With r²SCAN, we obtain for a free-standing 0.72 nm thick (100) film of Cu [Fm-3m] (4 atomic layers, with 7.8 F atoms/nm² adsorbed in an ordered layer on the top face) (remark: not checked against measurements) an energy of adsorption per fluorine atom from 1/2 F2, negative when bound, neglecting zero-point vibrations of -3.25 eV.
Calculations on oxidative attack of aqueous HO2⁻ on the Si–H bond of Si(OH)2F-H (multistep oxidation in 1 M etchant with 3 extra explicit solvent waters) with ωB97M-V/SMD//B3LYP-D4 (remark: this method missed its lab check; the change with temperature is unreliable; probably too high, as this functional overestimates saddles with a long O-O bond) yield a Δ‡G at 80 °C (greatest increase from the reactants or any preceding local minimum) of 69.8 kJ mol⁻¹ and a log10 of the pseudo-first-order Eyring rate constant per bond in s⁻¹ at 80 °C and 1 mol/L etchant of 2.5.
With r²SCAN, we obtain for N at the coincidence interface of Ru(0001) with Si-terminated 3C-SiC(111) (one solute atom per 0.76 nm², matched at 4:3 surface cells, rotated by 30°, SiC strained by 1.4% and 1.4%) (remark: not checked against measurements; an idealized interface, with no sites tried inside the SiC; includes a transfer of charge that parted faces wouldn't have) a free-surface segregation energy (interstitial, bulk Ru reference, solute on the SiC fracture face, negative = binding) of -2.94 eV.
With transition-state theory on r2SCAN+rVV10, we obtain for the reaction TaCl5 → TaCl4* + Cl* at a full inhibitor layer of butanethiol (bound by BuSH → C4H9* + S* + ½ H2; 2.7 per nm²), less one molecule per cell, on clean W(110) (1.48 nm² supercell, gas pressure 10 Pa) (remark: not checked against measurements; an unconfirmed saddle; the inhibitors move aside, over an unknown barrier; with estimated vibrations) an Arrhenius activation energy at 400 °C, relative to the adsorbed state of 0.38 eV, a log10 of the forward prefactor in s⁻¹ at 400 °C, with the adsorbed state as the initial state of 13.2, a log10 of the surface reaction rate constant relative to the adsorbed state, k in s⁻¹, T = 400 °C of 10.4, a lg(k_rev/s⁻¹), T = 400 °C of 12.2 and a base-10 logarithm of the per-site forward rate in s⁻¹ at 400 °C, assuming no reverse reaction of 4.0.
Calculations on a Ga atom (bonded to 4 O; 2.08 Å from the defect) at an O vacancy (charge +2; the missing O was bonded to 1 In and 2 Ga; nearest metals Ga at 2.0 Å, Ga at 2.1 Å, In at 2.2 Å, Ga at 3.2 Å and In at 3.2 Å) in amorphous indium-gallium oxide (3:1 In:Ga) with r²SCAN (remark: not checked against measurements; a learned potential made the glass; without the cell's charged background, about 0.2 eV higher per unit of positive charge; with the core hole its sign may differ) yield a Ga 1s binding energy shift in the initial-state approximation, relative to the Ga mean in the pristine film of 0.12 eV and an initial-state Ga 1s core-level binding energy shift relative to the same atom in the defect-free structure of 0.11 eV.
Calculations on the reaction OH* + aniline → NHPh* + H2O on hexagonal La2O3(0001) surface with a hydroxyl density of 10.0 OH/nm² (1.20 nm² supercell, gas pressure 10 Pa) with transition-state theory on HSE06-D3(BJ)//r2SCAN+rVV10 (remark: r2SCAN+rVV10 missed its lab check on sticking probabilities; the slab has a lower form; the surface has many forms, and lower ones may exist) yield a log10 of the probability of reaction per gas-surface collision at 250 °C of -4.8.
Calculations on the Zr + Pt system (two neutral atoms in free space) (lowest state found, referenced to the free atoms) with scalar-relativistic LDA (remark: not checked against measurements; lacks spin-orbit coupling, which matters here) yield a potential energy of interaction with the atoms 1.8 Å apart of -3.159 eV and a potential energy of interaction with the atoms 2 Å apart of -6.396 eV.
Calculations on rutile TiO2 with 1 Ti replaced by Zn and 1 by W in a supercell of 8 formula units (energetically most favorable arrangement found, stress-free monoclinic cell (Cm), referred to ideal rutile axes with a ≤ b) with r2SCAN+rVV10 (remark: this method missed its lab check; functionals give different space groups; the cell is polar, so this may be a frozen ferroelectric's response; undoped rutile TiO2 comes out much too soft) yield a soft-mode frequency ωs in the a direction of 24 cm-1, a soft-mode wavenumber along b of 24 cm-1, an ω_soft (E ∥ c) of 128 cm-1, a Δε_soft/ε_ion along a of 0.62, a soft-mode dielectric strength normalised to the sum over all polar phonons (E ∥ b) of 0.62 and a soft-mode share of the c-axis lattice permittivity of 0.22.
With ωB97M-V/SMD//B3LYP-D4, we obtain for the aqueous cleavage of the Si-O bond of Si(OSiH3)2(CH3)-OSiH3 (a cluster model of a low-k organosilicate) by water (helped by NH4⁺) (1 M etchant, 3 more waters treated explicitly, associative channel) (remark: this method missed its lab check) an electronic part (gas phase) of the Gibbs activation barrier at 25 °C of 73.5 kJ mol⁻¹, a continuum solvation correction ΔΔG_solv to the free-energy barrier at 25 °C of -30.5 kJ mol⁻¹, a ZPE part of the Gibbs barrier (25 °C) of 7.8 kJ mol⁻¹, a thermal enthalpy contribution to ΔG‡ at 25 °C of -9.5 kJ mol⁻¹ and a ΔG‡ − ΔH‡ at 25 °C (entropic term, −TΔS‡) of 78.6 kJ mol⁻¹.
With CCSD(T)//ωB97X-D3(BJ), we obtain for the gas-phase electron-impact dissociative ionization CoI(CO) + e⁻ → CO⁺ + CoI + 2e⁻ (remark: not checked against measurements) a thermodynamic threshold energy at 0 K of 15.88 eV.
With HISS + transition-state theory with a kT/h prefactor, we obtain for normal O site near the interface of an amorphous HfO2 film on amorphous In3GaZn2O8 (6.6 Å into the amorphous In3GaZn2O8 from interface 2, total charge +1, reaction: O-H → H on another O, sought towards the channel's middle) (remark: one path at one site in one model; may include a change elsewhere in the stack; not checked against measurements) a log10 of the ZPE-corrected forward rate constant in s⁻¹ at 125 °C of -5.0, a log10 of the ZPE-corrected forward rate constant in s⁻¹ at 400 °C of 2.6, a log10 kr (s⁻¹, ZPE-corrected, T = 125 °C) of -6.0 and a log10 kr (s⁻¹, ZPE-corrected, T = 400 °C) of 2.0.
Calculations on one H2O molecule in OSG (SiCOH) with one methyl group per three Si atoms (modeled as Si30C10O55H30) (at one supercell's bottleneck, with a closest H–O contact of 1.84 Å and its centre 1.13 Å from the nearest atom of the empty host) with r2SCAN+rVV10 (remark: not checked against measurements; the glass is a bond-switching model) yield an overall permeation barrier along the optimal minimum-energy path (MEP) through the glass, referenced to the isolated gas species of 0.08 eV, an ETS − E_min for diffusion (TS: highest point of the easiest path through the glass, min: lowest-energy site) of 0.55 eV and a ΔZPE (permeation barrier) of 0.09 eV.
With rev-vdW-DF2, we obtain for the reaction Ru(cod)(CO)3* → Ru(CO)3* + cod* on Ru(0001) (cod: 1,5-cyclooctadiene) (remark: this method missed its lab check; a ligand is bound by another atom than usual) a barrier height from the adsorbed reactant to the transition state of 2.20 eV.
With rev-vdW-DF2, we obtain for the band of the O-H stretch of hydrogen-bonded OH bonded to Si (the 2nd highest in wavenumber of 3 such; one mode per cell) at the reacting site after the step O-H* + SiMe3(NMe2) → O-SiMe2(NMe2)* + CH4 on amorphous SiO2 with 4.1 OH per nm² (1.5 nm² cell) (remark: such values missed their lab check in r2SCAN+rVV10; one small patch, and a learned potential made the glass; the product may have lower forms) a vibrational frequency in the harmonic approximation of 3182 cm-1.
Calculations on the point defect C_O in monoclinic Ga2O3 (oxygen site having 3 gallium neighbours, mean distance 1.91 Å, excess of spin-up over spin-down worth 0 μB at charge +2 and 1 μB at charge +1, charge +1 relaxed to a metastable form) with HSE06 (remark: one charge is never the lowest (negative U); the host also self-traps holes; such values missed their lab check) yield an emission FWHM at 0 K for hole capture in charge state +1 of 0.57 eV.
Calculations on H interstitial in amorphous In-Zn-O (In:Zn = 1:3) (mean over samples) with HISS + transition-state theory with r2SCAN prefactors (remark: a learned potential made the glass; the activation energy is too high, to judge by measurements) yield a log10(D [cm²/s]) (q = +1, T = 100 °C) of -19.3, a log10(D [cm²/s]) (q = +1, T = 200 °C) of -15.4, a log10(D [cm²/s]) (q = +1, T = 300 °C) of -12.9 and a log10(D [cm²/s]) (q = +1, T = 400 °C) of -11.2.